DFT results

V_O + 2 H near the a-HfO2/a-SiO2 interface, 2.7 Å from interface 1 on the amorphous HfO2 side / HSE06 hybrid DFT (remark: one site in one model; not checked against measurements) / binding energy (positive if bound) relative to 2 separate atoms of interstitial H 3.8 Å into the amorphous HfO2 (Fermi level at the CBM of amorphous HfO2) 0.27 eV